When loss of one I atom from adsorbed SiHI to the surface, forming SiH* and I*, on Si-terminated CoSi2(111) is calculated with harmonic transition-state theory on r2SCAN+rVV10//rev-vdW-DF2 (remark: the same calculation in rev-vdW-DF2 missed its lab check on barriers), the log10 of the forward rate constant in s⁻¹ (200 °C) is 9.6, the log10 of the forward rate constant in s⁻¹ (300 °C) is 10.2, the log10 of the forward rate constant in s⁻¹ (400 °C) is 10.6 and the log10 of the backward rate constant in s⁻¹ (300 °C, per site at unit coverages) is 5.0.
We ran harmonic transition-state theory on r2SCAN+rVV10//rev-vdW-DF2 on surface decomposition of CH2OH* to CHOH* + H* on the Al termination of θ-CuAl2(001) (remark: the same calculation in rev-vdW-DF2 missed its lab check on barriers) and found that its log10 of the forward rate constant in s⁻¹ (200 °C) is -1.2, its log10 of the forward rate constant in s⁻¹ (300 °C) is 1.2, its log10 of the forward rate constant in s⁻¹ (400 °C) is 3.0 and its log10 of the backward rate constant in s⁻¹ (300 °C, per site at unit coverages) is 0.0.
We ran harmonic transition-state theory on optB88-vdW//rev-vdW-DF2 on (CH3)3CNH2* → (CH3)3CNH* + H* on W(110) (remark: the same calculation in rev-vdW-DF2 missed its lab check on barriers) and found that its log10 of the forward rate constant in s⁻¹ (200 °C) is 5.3, its log10 of the forward rate constant in s⁻¹ (300 °C) is 6.6, its log10 of the forward rate constant in s⁻¹ (400 °C) is 7.5, its log10 of the backward rate constant in s⁻¹ (300 °C, per site at unit coverages) is -1.2 and its log10 of the reaction probability per collision from the gas (300 °C) is 0.0.
When the reaction Ru(EtCp)2* → Ru(cyclo[C(CH2CH2)CHCHCHCH])(EtCp)* + H* on Ru(10-11) is calculated with harmonic transition-state theory on RPBE//rev-vdW-DF2 (remark: the reactant is unbound in this method, so this means little), the log10 of the forward rate constant in s⁻¹ (200 °C) is 2.0, the log10 of the forward rate constant in s⁻¹ (300 °C) is 3.7 and the log10 of the forward rate constant in s⁻¹ (400 °C) is 5.0.
We ran harmonic transition-state theory on rev-vdW-DF2 on the reaction Al(CH3)(Cp)* → Al(Cp)* + CH3* on Al/Ni-terminated NiAl(110) (remark: this method missed its lab check on barriers) and found that its log10 of the forward rate constant in s⁻¹ (200 °C) is 8.5, its log10 of the forward rate constant in s⁻¹ (300 °C) is 9.1, its log10 of the forward rate constant in s⁻¹ (400 °C) is 9.5 and its log10 of the backward rate constant in s⁻¹ (300 °C, per site at unit coverages) is 9.3.
We ran harmonic transition-state theory on rev-vdW-DF2 on CH3N(CH)CH2* → CH3N(C)CH2* + H* on Ir(111) (remark: this method missed its lab check on barriers) and found that its log10 of the forward rate constant in s⁻¹ (200 °C) is 6.8, its log10 of the forward rate constant in s⁻¹ (300 °C) is 8.0, its log10 of the forward rate constant in s⁻¹ (400 °C) is 8.8 and its log10 of the backward rate constant in s⁻¹ (300 °C, per site at unit coverages) is 7.0.
We ran harmonic transition-state theory on RPBE//rev-vdW-DF2 on CNH* dissociation into NH* and C* on Rh(111) with 4.0 preadsorbed C atoms per nm² (simulation cell of 1.01 nm² in the surface plane) (remark: the barrier may be too high, as the path starts above the reactants' lowest state; the layer rearranges into a higher form than its reference, and a lower one may exist) and found that its log10 of the forward rate constant in s⁻¹ (200 °C) is -10.9, its log10 of the forward rate constant in s⁻¹ (300 °C) is -6.9 and its log10 of the forward rate constant in s⁻¹ (400 °C) is -4.1.
We ran harmonic transition-state theory on rev-vdW-DF2 on the dissociation of cyclo[CH2CH2CH2CH2CH2CH]* into cyclo[CH2CH2CH2CH2CHCH]* and H* on the Si-terminated (112) surface of tetragonal WSi2 (remark: this method missed its lab check on barriers) and found that its log10 of the forward rate constant in s⁻¹ (200 °C) is -3.6, its log10 of the forward rate constant in s⁻¹ (300 °C) is -0.6, its log10 of the forward rate constant in s⁻¹ (400 °C) is 1.4 and its log10 of the backward rate constant in s⁻¹ (300 °C, per site at unit coverages) is 1.0.
When the splitting of adsorbed SiCl2N(C(CH3)(NCH3))(CH3) into surface-bound SiCl2 and N,N'-dimethylacetamidinate fragments on the CoSi(100) face terminated by both cobalt and silicon (Me-amd: N,N'-dimethylacetamidinate) is calculated with harmonic transition-state theory on optB88-vdW//rev-vdW-DF2 (remark: the same calculation in rev-vdW-DF2 missed its lab check on barriers), the log10 of the forward rate constant in s⁻¹ (200 °C) is 7.3, the log10 of the forward rate constant in s⁻¹ (300 °C) is 8.3, the log10 of the forward rate constant in s⁻¹ (400 °C) is 9.0 and the log10 of the backward rate constant in s⁻¹ (300 °C, per site at unit coverages) is 9.6.
We ran harmonic transition-state theory on rev-vdW-DF2 on loss of one F atom from adsorbed SiHF3 to the surface, forming SiHF2* and F*, on Si-terminated TaSi2(10-12) (remark: this method missed its lab check on barriers; a lower path, on which other bonds change too, may exist) and found that its log10 of the forward rate constant in s⁻¹ (200 °C) is 2.8, its log10 of the forward rate constant in s⁻¹ (300 °C) is 4.4, its log10 of the forward rate constant in s⁻¹ (400 °C) is 5.4, its log10 of the backward rate constant in s⁻¹ (300 °C, per site at unit coverages) is 3.8 and its log10 of the reaction probability per collision from the gas (300 °C) is -9.0.
When breakdown of CHCHCCHC already adsorbed on cobalt (0001) into CHCCHC* and CH* is calculated with harmonic transition-state theory on rev-vdW-DF2 (remark: this method missed its lab check on barriers), the log10 of the forward rate constant in s⁻¹ (200 °C) is 1.8, the log10 of the forward rate constant in s⁻¹ (300 °C) is 3.9, the log10 of the forward rate constant in s⁻¹ (400 °C) is 5.3 and the log10 of the backward rate constant in s⁻¹ (300 °C, per site at unit coverages) is 4.0.
When dissociation of adsorbed CH2CHCH2 into adsorbed CH2CHCH and an adsorbed H atom on Si-terminated MnP-type RhSi(011) (axes b < a < c) is calculated with harmonic transition-state theory on optB88-vdW//rev-vdW-DF2 (remark: the same calculation in rev-vdW-DF2 missed its lab check on barriers), the log10 of the forward rate constant in s⁻¹ (200 °C) is 3.4, the log10 of the forward rate constant in s⁻¹ (300 °C) is 5.0, the log10 of the forward rate constant in s⁻¹ (400 °C) is 6.2 and the log10 of the backward rate constant in s⁻¹ (300 °C, per site at unit coverages) is 5.8.
When the reaction Ni(Cp)* → Ni(cyclo[CCHCHCHCH])* + H* on Si-terminated NiSi2(111) is calculated with harmonic transition-state theory on rev-vdW-DF2 (remark: this method missed its lab check on barriers), the log10 of the forward rate constant in s⁻¹ (200 °C) is -4.5, the log10 of the forward rate constant in s⁻¹ (300 °C) is -1.4, the log10 of the forward rate constant in s⁻¹ (400 °C) is 0.8 and the log10 of the backward rate constant in s⁻¹ (300 °C, per site at unit coverages) is -0.7.
When the reaction Al(CH3)* + H* → Al* + CH4* on Cu(111) is calculated with harmonic transition-state theory on optB88-vdW//rev-vdW-DF2 (remark: the same calculation in rev-vdW-DF2 missed its lab check on barriers), the log10 of the forward rate constant in s⁻¹ (200 °C, per site at unit coverages) is -6.3, the log10 of the forward rate constant in s⁻¹ (300 °C, per site at unit coverages) is -3.0, the log10 of the forward rate constant in s⁻¹ (400 °C, per site at unit coverages) is -0.6 and the log10 of the backward rate constant in s⁻¹ (300 °C, per site at unit coverages) is -0.8.
We ran harmonic transition-state theory on r2SCAN+rVV10//rev-vdW-DF2 on CHNH* → CH* + NH* on Si-terminated tetragonal MoSi2(112) (remark: the same calculation in rev-vdW-DF2 missed its lab check on barriers) and found that its log10 of the forward rate constant in s⁻¹ (200 °C) is 5.6, its log10 of the forward rate constant in s⁻¹ (300 °C) is 6.9 and its log10 of the forward rate constant in s⁻¹ (400 °C) is 7.8.
When the elementary step cyclo[C(CH2CH2)CHCHCHCH]* + O* -> cyclo[C(CHCH2)CHCHCHCH]* + OH* on the Mo(110) surface is calculated with harmonic transition-state theory on r2SCAN+rVV10//rev-vdW-DF2 (remark: the same calculation in rev-vdW-DF2 missed its lab check on barriers), the log10 of the forward rate constant in s⁻¹ (200 °C, per site at unit coverages) is 2.7, the log10 of the forward rate constant in s⁻¹ (300 °C, per site at unit coverages) is 4.6, the log10 of the forward rate constant in s⁻¹ (400 °C, per site at unit coverages) is 5.9 and the log10 of the backward rate constant in s⁻¹ (300 °C, per site at unit coverages) is 5.9.